We ran DFT-PBEsol on Cd5SnSe4Te2 (space group Pmm2) and found that its enthalpy of formation is -0.22 eV atom⁻¹.